{"compound": "FeCaSrO3Cl", "space_group": "P4/nmm, no. 129", "method": "DFT-r2SCAN", "total magnetic moment per atom [Bohr magnetons per atom]": 0.0}
{"compound": "LuLa2Se3", "space_group": "P-3m1, no. 164", "method": "DFT-r2SCAN", "total magnetic moment per atom [Bohr magnetons per atom]": 0.0}
{"compound": "NiMn2Ti3P6O24", "space_group": "R3, no. 146", "method": "r²SCAN+U", "remark": "the magnetic order is undecided", "total magnetic moment per atom [Bohr magnetons per atom]": 0.3}
{"compound": "CdMg4Se5", "space_group": "P3m1, no. 156", "method": "r²SCAN+rVV10", "total magnetic moment per atom [Bohr magnetons per atom]": 0.0}
{"compound": "Sc3As2Te", "space_group": "C2/m, no. 12", "method": "DFT-r2SCAN", "total magnetic moment per atom [Bohr magnetons per atom]": 0.0}
{"compound": "HfTi4Se10", "space_group": "C2/m", "method": "r²SCAN+D4", "total magnetic moment per atom [Bohr magnetons per atom]": 0.0}
{"compound": "Bi2BaO4", "space_group": "C2/m, no. 12", "method": "HSEsol", "total magnetic moment per atom [Bohr magnetons per atom]": 0.0}
{"compound": "Hf(CN2)2 (hafnium carbodiimide)", "space_group": "Pbcn, no. 60", "method": "HSEsol", "total magnetic moment per atom [Bohr magnetons per atom]": 0.0}
{"compound": "RhBiTe", "space_group": "Pca21, no. 29", "method": "r²SCAN+rVV10", "total magnetic moment per atom [Bohr magnetons per atom]": 0.0}
{"compound": "half-Heusler PtHoSb", "method": "r²SCAN+rVV10", "remark": "4f moments left out", "total magnetic moment per atom [Bohr magnetons per atom]": 0.0}
{"compound": "KVO2(SeO4)·H2O", "space_group": "P21/c, no. 14", "method": "DFT-HSE06", "total magnetic moment per atom [Bohr magnetons per atom]": 0.0}
{"compound": "Ca2Cu15Zn2", "space_group": "R-3m", "method": "DFT-r2SCAN", "total magnetic moment per atom [Bohr magnetons per atom]": 0.0}